Calculations on Ag3TaTe4 (P-43m) (temperature: 300) with r²SCAN+rVV10 yield a LTC in the direction of easiest heat flow at 300 K from the phonon Boltzmann equation at the r2SCAN level of 2.18 W/mK, an isotope-pure κph at T = 300 K, averaged over directions (BTE, r2SCAN) of 2.19 W/mK, a proportion of heat-carrying phonon scattering due to four-phonon interactions in an r2SCAN BTE calculation at 300 K of 34.4 %, a phonon mean free path at 50% cumulative lattice thermal conductivity at 300 K (BTE, r2SCAN) of 88.6 nm, a lattice thermal conductivity along the a axis at 300 K from the Boltzmann transport equation with r2SCAN of 2.18 W/mK and a κL along b at 300 K (r2SCAN, phonon BTE) of 2.18 W/mK.
Calculations on the CsHgGaTe3 (11-1) surface (C2/c, #15) with DFT (r2SCAN) yield a surface energy of 0.18 J m⁻².
With DFT (r2SCAN), we obtain for the TaPt3 (010) surface (Pmmn, #59) a vacuum work function of 5.08 eV.
Calculations on SrHoNiH5 (Pbcm, #57) with DFT (r2SCAN) yield a shear modulus of 39 GPa and an E of 98 GPa.
Calculations on Bi2FeGaO6 (R3, #146) with r²SCAN+U yield a bulk modulus of 113 GPa.
Calculations on LaAg2O4 (C2/c, #15) with DFT (r2SCAN) yield a magnetization M of 0.00 μB/atom.
Calculations on Ru2SiS4 (Fd-3m, #227) with DFT (r2SCAN) yield a bulk modulus of 119 GPa.
Calculations on Fr2CsH3 (P-3m1, #164) with DFT (r2SCAN) yield a shear modulus of 9 GPa and an E of 23 GPa.
Calculations on GePH (R3m, #160) with HSE06+D3 yield a formation energy per atom of 0.09 eV atom⁻¹.
With Boltzmann equation in r²SCAN+U, we obtain for Sr7Mn4O15 (I4/mmm) (remark: without scattering by spins) an average lattice thermal conductivity at 300 K (r2SCAN+U) of 6.34 W/mK.
Calculations on the (21-1) surface of (C2H6)(CH4)(HCl)2(PBrF2) (P1) with r²SCAN+rVV10 yield a surface energy of 0.07 J m⁻².
Calculations on BaLa2TiO6 (Pc, #7) with hybrid DFT (HSE06) yield a calculated Eg of 4.79 eV.
With Kwant, on bands from HSE06 with spin-orbit coupling, we obtain for In7GaSe8 (R3m) a tunnel diode peak current density JP of 4 log₁₀ of A/cm², a zero-bias tunnelling resistance-area product R0A of -5.6 log₁₀ of Ω cm² and a tunnelling current density under 0.3 V reverse bias of 5.6 log₁₀ of A/cm².
With r²SCAN+rVV10, we obtain for CdTe3 (C2/c, #15) a formation energy per atom of -0.19 eV atom⁻¹.
Calculations on Pt3In2Sb (Cmcm, #63) with DFT (r2SCAN) yield a room-temperature resistivity of 13.3 μΩ·cm.
Calculations on CdIn (P63/mmc) with r²SCAN+rVV10 yield a magnetization M of 0.00 μB/atom.
Calculations on Li4ZrGa6Al9 (R-3m) with DFT (r2SCAN) yield a magnetization M of 0.00 μB/atom.
Calculations on Rb3Au3Zn4 (P-3m1, #164) with DFT (r2SCAN) yield a volume per atom of 30.1 Å^3/atom.
With hybrid DFT (HSE06), we obtain for chalcopyrite MgSnSb2 a magnetization M of 0.00 μB/atom.
With r²SCAN, intrinsic part, bands filled at 300 K, we obtain for Li2IrAg (Fm-3m, #225) a SHC for spin along the spin-current direction (r2SCAN) of 0 ħ/e S/cm and a r2SCAN SHC of 912 ħ/e S/cm.
Experiment gives V2O5 (Pmmn) a bulk modulus of 50 GPa. With r²SCAN+U+rVV10, we obtain for V2O5 (C2/m) a bulk modulus of 59 GPa.
Calculations on the Bi3S4 (0001) surface (R-3m, #166) with r²SCAN+D4 yield a surface energy of 0.12 J m⁻².
Calculations on Be3WN4 (P-43m, #215) (carriers: holes) with hybrid DFT (HSE06) yield a HSE06 hole effective mass along the lightest direction of 0.92 m_0, a largest eigenvalue of the HSE06 hole effective mass tensor of 0.92 m_0, a density of states effective mass of holes calculated with the HSE06 hybrid functional of 1.80 m_0, an assured DOS mass md* for holes from HSE06 of 1.80 m_0, a valence band complexity factor Nv*K* from HSE06 of 2.8 and an assured hole Fermi surface complexity factor (HSE06) of 2.8.
Calculations on KBa2HfTe5 (Cmcm, #63) with r²SCAN+rVV10 yield a volumetric mass density of 6.14 g/cm^3, an energy relative to the most stable decomposition products of -12 meV/atom, a cohesive energy per atom of 4.24 eV atom⁻¹ and a density of states at the Fermi energy of 0.11 per eV per atom.
Calculations on MgCdZnAs2 (I41/acd, #142) (temperature: 300) with DFT (r2SCAN) yield a lattice thermal conductivity along [001] at 300 K obtained by solving the BTE with r2SCAN force constants of 0.49 W/mK.
Calculations on (H3O)NO3 (R3, #146) with r²SCAN+rVV10 yield a shear modulus of 10 GPa and an E of 26 GPa.
With DFT (r2SCAN), we obtain for the TiMnGe (10-11) surface (P-62m, #189) (NM calculation) a surface energy of 2.34 J m⁻².
Calculations on Pd4Cu3H3 (I4mm) (spin-orbit: if heavy) with r²SCAN with the coupling to phonons yield a γ (r2SCAN, with SOC correction if any) of 6.75 mJ/(mol K²).
Calculations on the (112) surface of Mg4HgCd3Zn4As8 (C2/c) with DFT (r2SCAN) yield a surface energy of 0.41 J m⁻².
With hybrid DFT (HSE06), we obtain for CaScInO4 (Pnma, #62) a formation energy per atom of -2.79 eV atom⁻¹.
Calculations on SnAs (R-3m, #166) with hybrid DFT (HSE06) yield a formation energy per atom of -0.04 eV atom⁻¹.
With r²SCAN+rVV10, we obtain for ZrTe3 (P21/m, #11) a shear modulus of 19 GPa and an E of 48 GPa.